Simulation summary

the reaction Al(N(CH3)3)* → Al* + N(CH3)3* on Rh(111) by RPBE//rev-vdW-DF2 -> activation barrier from the adsorbed reactant 1.17 eV